Task: estimate the GGA-PBEsol result for a (110) slab of Cu1 O2 Zn1 (thickness ≈ 8 Å, indexed as {110} in the underlying tetragonal cell, Pb substituted for the outermost Cu).
Answer: highest spin moment of any atom 0.449 Bohr magnetons